Mn2Co3Zn [Cmmm] by r2SCAN → per-atom electron population of the occupied Mn(3d) states 5.8, barycentre of the filled part of the Mn 3d band referenced to the Fermi energy -2.02 eV, per-atom electron population of the occupied Co(3d) states 7.9, barycentre of the filled part of the Co 3d band referenced to the Fermi energy -1.97 eV, per-atom electron population of the occupied Zn(3d) states 9.9, barycentre of the filled part of the Zn 3d band referenced to the Fermi energy -7.30 eV